First-principles data

## Si3N4 (amorphous, 4.3 F and 4.3 NH per nm² of surface), inhibitor layer of (dimethylamino)trimethylsilane (bound by SiMe3(NMe2) → SiC3H9* + C2H6N*, opening a bond of the surface), slab cell with a surface area of 1.16 nm²
r2SCAN+rVV10 results
remark: this method missed its lab check on layers' densities and losses; another form might fill its gaps; one patch of a glass that a learned potential made; the slab has a lower form; this layer may not form
differential reaction energy per molecule between coverages of 0 and 0.9 nm⁻²: -0.82 eV
differential reaction energy per molecule between coverages of 0.9 and 1.7 nm⁻²: 1.27 eV

## pristine (111) face of Cu2O, ordered monolayer of the thiol C4H10S (R-SH → RS* + H*, R = butyl, H* on a surface anion)
rev-vdW-DF2 results
remark: not checked against measurements; a non-stoichiometric surface may be more stable; a small difference, which magnifies errors; at one density or more, the molecules pull a cation off the surface, and may etch it; at one density or more, includes a rearrangement of the surface
reaction energy ΔEr per molecule inserted into the monolayer (from 3.23 to 4.84 molecules/nm², negative if downhill): -1.8 eV

## pristine (0001) face of the α polymorph of Al2O3, ordered monolayer of the sulfonic acid C8H18O3S (R-SO3H → RSO3* + H*, R = octyl, H* on a surface anion)
r2SCAN+rVV10 on rev-vdW-DF2 geometries results
remark: not checked against measurements; a small difference, which magnifies errors
reaction energy ΔEr per molecule inserted into the monolayer (from 2.56 to 3.41 molecules/nm², negative if downhill): -3.9 eV
reaction energy ΔEr per molecule inserted into the monolayer (from 3.41 to 5.11 molecules/nm², negative if downhill): -2.4 eV

## bare (-111) surface of the monoclinic polymorph of HfO2, ordered monolayer of the thiol C6H5F9S (R-SH → RS* + H*, R = 1H,1H,2H,2H-perfluorohexyl, H* on a surface anion)
BEEF-vdW on rev-vdW-DF2 geometries results
remark: not checked against measurements; a small difference, which magnifies errors; at one density or more, protons moved, so the layer isn't quite the equation's product
reaction energy ΔEr per molecule inserted into the monolayer (from 2.29 to 3.44 molecules/nm², negative if downhill): -1.2 eV

## (110) face of bare tantalum, ordered monolayer of the phosphonic acid C18H39O3P (R-PO(OH)2 → RPO3H* + ½ H2, R = octadecyl)
optB88-vdW on rev-vdW-DF2 geometries results
remark: not checked against measurements; a small difference, which magnifies errors
reaction energy ΔEr per molecule inserted into the monolayer (from 3.72 to 4.35 molecules/nm², negative if downhill): -5.0 eV
reaction energy ΔEr per molecule inserted into the monolayer (from 4.35 to 5.21 molecules/nm², negative if downhill): -4.3 eV

## bare Cu(111), inhibitor layer of hexamethyldisilazane (bound by SiMe3(NHSiMe3) → Si2C6H18N* + ½ H2), 1.48 nm² cell
optB88-vdW//r2SCAN+rVV10 results
remark: r2SCAN+rVV10 missed its lab check on layers' densities and losses; the full layer is unfavourable at 200 °C and 100 Pa; this layer may not form
differential reaction energy per molecule between coverages of 2 and 2.7 nm⁻²: -0.02 eV
differential reaction energy per molecule between coverages of 2.7 and 3.4 nm⁻²: 2.08 eV

## bare (-111) surface of the monoclinic polymorph of ZrO2, ordered monolayer of the sulfonic acid C8H18O3S (R-SO3H → RSO3* + H*, R = octyl, H* on a surface anion)
r2SCAN+rVV10 on rev-vdW-DF2 geometries results
remark: not checked against measurements; a small difference, which magnifies errors
reaction energy ΔEr per molecule inserted into the monolayer (from 2.25 to 4.51 molecules/nm², negative if downhill): -2.3 eV

## amorphous SiO2 with 4.1 OH per nm², inhibitor layer of pyrrole (bound by pyrrole + OH* → C4H4N* + H2O), 1.45 nm² cell
optB88-vdW//r2SCAN+rVV10 results
remark: r2SCAN+rVV10 missed its lab check on layers' densities and losses; one patch of a glass that a learned potential made; the slab has a lower form; this layer may not form
differential reaction energy per molecule between coverages of 0 and 0.7 nm⁻²: 0.23 eV
differential reaction energy per molecule between coverages of 0.7 and 1.4 nm⁻²: 0.29 eV
differential reaction energy per molecule between coverages of 1.4 and 2.1 nm⁻²: 0.49 eV

## bare Ru(0001), inhibitor layer of FC6H4NH2 (bound by FC6H4NH2 → C6H5NF* + ½ H2), 1.57 nm² cell
r2SCAN+rVV10 results
remark: this method missed its lab check on layers' densities and losses
differential reaction energy per molecule between coverages of 0 and 0.6 nm⁻²: -2.64 eV
differential reaction energy per molecule between coverages of 0.6 and 1.3 nm⁻²: -2.61 eV
differential reaction energy per molecule between coverages of 1.3 and 1.9 nm⁻²: -2.47 eV
differential reaction energy per molecule between coverages of 1.9 and 2.5 nm⁻²: -0.95 eV
differential reaction energy per molecule between coverages of 2.5 and 3.2 nm⁻²: -0.61 eV

## Si(100)-(2×1), with one NH2 and one H on each dimer, and every NH2 on the same side of the row, inhibitor layer of aniline (bound by aniline → C6H6N* + H*, opening a bond of the surface), 1.18 nm² cell
ωB97M-V//r2SCAN+rVV10 results
remark: r2SCAN+rVV10 missed its lab check on layers' densities and losses; this layer may not form
differential reaction energy per molecule between coverages of 0 and 0.8 nm⁻²: -0.87 eV
differential reaction energy per molecule between coverages of 0.8 and 1.7 nm⁻²: -1.15 eV
differential reaction energy per molecule between coverages of 1.7 and 2.5 nm⁻²: -0.72 eV
differential reaction energy per molecule between coverages of 2.5 and 3.4 nm⁻²: -0.17 eV

## bare Co(0001), inhibitor layer of ethanol (bound by EtOH → C2H5O* + ½ H2), 1.47 nm² cell
RPBE//r2SCAN+rVV10 results
remark: r2SCAN+rVV10 missed its lab check on layers' densities and losses
differential reaction energy per molecule between coverages of 0 and 0.7 nm⁻²: -0.02 eV
differential reaction energy per molecule between coverages of 0.7 and 1.4 nm⁻²: 0.02 eV
differential reaction energy per molecule between coverages of 1.4 and 2 nm⁻²: 0.11 eV
differential reaction energy per molecule between coverages of 2 and 2.7 nm⁻²: 0.09 eV
differential reaction energy per molecule between coverages of 2.7 and 3.4 nm⁻²: 0.44 eV
differential reaction energy per molecule between coverages of 3.4 and 4.1 nm⁻²: 0.19 eV

## bare molybdenum(110), inhibitor layer of butylamine (bound by BuNH2 → C4H10N* + ½ H2), slab cell with a surface area of 1.54 nm²
rev-vdW-DF2//r2SCAN+rVV10 results
remark: r2SCAN+rVV10 missed its lab check on layers' densities and losses
differential reaction energy per molecule between coverages of 3.9 and 4.6 nm⁻²: -1.49 eV
differential reaction energy per molecule between coverages of 4.6 and 5.2 nm⁻²: -0.94 eV
differential reaction energy per molecule between coverages of 5.2 and 5.9 nm⁻²: -1.16 eV
differential reaction energy per molecule between coverages of 5.9 and 6.5 nm⁻²: 0.32 eV

## non-crystalline Ta2O5 with 4.7 surface OH groups per square nanometer, inhibitor layer of aniline (bound by aniline + OH* → C6H6N* + H2O), slab cell with a surface area of 1.27 nm²
optB88-vdW//r2SCAN+rVV10 results
remark: r2SCAN+rVV10 missed its lab check on layers' densities and losses; one patch of a glass that a learned potential made; the full layer is unfavourable at 200 °C and 100 Pa; the slab has a lower form
differential reaction energy per molecule between coverages of 3.1 and 3.9 nm⁻²: 0.18 eV

## pristine (100) face of TiN, ordered monolayer of the sulfonic acid C12H26O3S (R-SO3H → RSO3* + ½ H2, R = dodecyl)
rev-vdW-DF2 results
remark: not checked against measurements; a small difference, which magnifies errors
reaction energy ΔEr per molecule inserted into the monolayer (from 3.20 to 3.74 molecules/nm², negative if downhill): -2.6 eV
reaction energy ΔEr per molecule inserted into the monolayer (from 3.74 to 4.48 molecules/nm², negative if downhill): -4.0 eV

## bare W(110), inhibitor layer of butylamine (bound by BuNH2 → C4H10N* + ½ H2), 1.48 nm² cell
RPBE//r2SCAN+rVV10 results
remark: r2SCAN+rVV10 missed its lab check on layers' densities and losses; this form may be reached only by further steps
differential reaction energy per molecule between coverages of 0 and 0.7 nm⁻²: -0.56 eV
differential reaction energy per molecule between coverages of 0.7 and 1.3 nm⁻²: -0.67 eV
differential reaction energy per molecule between coverages of 1.3 and 2 nm⁻²: -0.34 eV
differential reaction energy per molecule between coverages of 2 and 2.7 nm⁻²: -0.56 eV
differential reaction energy per molecule between coverages of 2.7 and 3.4 nm⁻²: 0.03 eV
differential reaction energy per molecule between coverages of 3.4 and 4 nm⁻²: -0.12 eV

## bare wurtzite ZnO(10-10), ordered monolayer of the phosphonic acid C4H11O3P (R-PO(OH)2 → RPO3H* + H*, R = butyl, H* on a surface anion)
optB88-vdW on rev-vdW-DF2 geometries results
remark: not checked against measurements; a small difference, which magnifies errors; at one density or more, protons moved, so the layer isn't quite the equation's product
reaction energy ΔEr per molecule inserted into the monolayer (from 2.39 to 2.98 molecules/nm², negative if downhill): -3.6 eV

## bare anatase TiO2(101), ordered monolayer of the thiol C4H10S (R-SH → RS* + H*, R = butyl, H* on a surface anion)
optB88-vdW on rev-vdW-DF2 geometries results
remark: not checked against measurements; a small difference, which magnifies errors; at one density or more, protons moved, so the layer isn't quite the equation's product
reaction energy ΔEr per molecule inserted into the monolayer (from 2.58 to 3.45 molecules/nm², negative if downhill): -0.9 eV
reaction energy ΔEr per molecule inserted into the monolayer (from 3.45 to 5.17 molecules/nm², negative if downhill): -1.2 eV

## non-crystalline RuO2 skin on Ru(0001) carrying 3.8 OH groups per nm² (native oxide of ruthenium, modelled), inhibitor layer of acetylacetone (enol) (bound by Hacac + OH* → C5H7O2* + H2O), slab cell with a surface area of 1.57 nm²
r2SCAN+rVV10 results
remark: this method missed its lab check on layers' densities and losses; one patch of a glass that a learned potential made; sensitive to the site
differential reaction energy per molecule between coverages of 0 and 0.6 nm⁻²: -1.01 eV
differential reaction energy per molecule between coverages of 0.6 and 1.3 nm⁻²: -0.51 eV
differential reaction energy per molecule between coverages of 1.3 and 1.9 nm⁻²: -0.54 eV
differential reaction energy per molecule between coverages of 1.9 and 2.5 nm⁻²: 0.10 eV
differential reaction energy per molecule between coverages of 2.5 and 3.2 nm⁻²: 0.55 eV

## amorphous WO3 slab with a surface OH density of 4.1 per nm², modeling the native oxide on tungsten, inhibitor layer of aniline (bound by aniline + OH* → C6H6N* + H2O), slab cell with a surface area of 1.46 nm²
r2SCAN+rVV10 results
remark: this method missed its lab check on layers' densities and losses; one patch of a glass that a learned potential made; this layer may not form
differential reaction energy per molecule between coverages of 0 and 0.7 nm⁻²: -0.05 eV
differential reaction energy per molecule between coverages of 0.7 and 1.4 nm⁻²: -0.19 eV
differential reaction energy per molecule between coverages of 1.4 and 2 nm⁻²: 0.07 eV
differential reaction energy per molecule between coverages of 2 and 2.7 nm⁻²: 0.18 eV
differential reaction energy per molecule between coverages of 2.7 and 3.4 nm⁻²: 0.55 eV